DFT results

* bare wurtzite ZnO(10-10), ordered monolayer of the phosphonic acid C12H11O3P (R-PO(OH)2 → RPO3H* + H*, R = biphenyl-4-yl, H* on a surface anion), molecular coverage 3.98 nm⁻², 2 per periodic cell: BEEF-vdW on rev-vdW-DF2 geometries (remark: not checked against measurements; protons moved, so the layer isn't quite the equation's product) reaction energy per molecule (from the uncoated surface and the gas, negative if favourable) -3.09 eV
* freestanding (-201)-oriented film of θ-phase Al2O3 (C2/m, 6 cation layers thick), planes indexed in a 11.8 × 2.9 × 5.6 Å lattice, (2×1) surface mesh, loading of 2 HF/41 Å² on each face: r²SCAN+rVV10 (remark: not checked against measurements; sensitive to the arrangement of H) magnitude of the difference between its faces' vacuum levels 0.00 eV, change in ionisation energy from the bare film (from the bulk band edge, mean of both faces) -1.75 eV
* fluorinated m-HfO2(-111) with 18.3 F/nm², ligand transfer F* + SiF2Cl2 → Cl* + SiF3Cl, which hands Cl to a top Hf atom (originally bonded to 5 F and 3 O), 1.31 nm^2 surface supercell: r²SCAN+rVV10 (remark: this method missed its lab check on barriers; the barrier may be largely the molecule's release from another site; the starting site has a lower form; the surface is metastable, as it has a lower form) activation barrier (from the adsorbed state) 1.08 eV, transition-state energy (relative to the separated reactants) 0.53 eV, reverse barrier (from the adsorbed products) 0.64 eV
* a shorted capacitor of polar (Pca21) Hf0.5Zr0.5O2 (001) between B-ended ZrB2(0001) electrodes, 8 cation planes thick, ordered alloy, AlB2-type ZrB2 strained to fit the film, abrupt single-domain model, polarization counted from cubic fluorite: TASK on r²SCAN+rVV10 geometries (remark: not checked against measurements) out-of-plane electric field in the film (negative if it opposes the polarization) 4.9 MV/cm
* Al6Re (Cmcm), 0.2 at.% excess Re: PBEsol + transition-state theory with r²SCAN vibrations (remark: the same calculation in r2SCAN missed its lab check on diffusion in compounds; a lower path may exist) Arrhenius activation energy at 300 °C of the net-transport (not tracer) diffusivity of Al (along b) 1.56 eV, log10 of the net-transport (not tracer) diffusivity of Al in cm²/s at 100 °C (along b) -23.6, log10 of the net-transport (not tracer) diffusivity of Al in cm²/s at 300 °C (along b) -16.2, log10 of the net-transport (not tracer) diffusivity of Al in cm²/s at 400 °C (along b) -14.2
* Hf(NH2)F* → Hf(HF)(NH)* on Hf/N-terminated HfN(100): harmonic transition-state theory on optB88-vdW//rev-vdW-DF2 (remark: the same calculation in rev-vdW-DF2 missed its lab check on barriers; the path's real top is probably higher; probably too high; only an estimate, as no saddle converged; a reactant or product has no intact minimum) log10 of the forward rate constant in s⁻¹ (200 °C) -15.4, log10 of the forward rate constant in s⁻¹ (300 °C) -10.1, log10 of the forward rate constant in s⁻¹ (400 °C) -6.3
* SiH3SiHSiH3 on Si-terminated tetragonal WSi2(112) in the presence of preadsorbed bromine (6.4 × 10¹⁴ atoms/cm²), cell cross-section 1.24 nm^2: rev-vdW-DF2 (remark: the surface itself rearranges; the layer rearranges into a higher form than its reference, and a lower one may exist; the layer has a lower arrangement that the search missed) net Bader charge on the adsorbate 0.12 e, work function change on adsorption -0.18 eV, highest harmonic wavenumber of the adsorbate 2185 cm-1
* bare zinc-blende ZnS(110), Cl atom (in Cl3Si; bonded to Si, and to Zn of the surface) of reacted SiCl4 (split into Cl3Si (on S and Zn) and Cl (on Zn)), 0.82 nm⁻² coverage: r²SCAN+rVV10 (remark: other products may be lower) bond length Cl-Si 2.15 Å, bond length Cl-Zn (to the surface) 2.43 Å, height above the adsorbate-free surface's top heavy atom 1.7 Å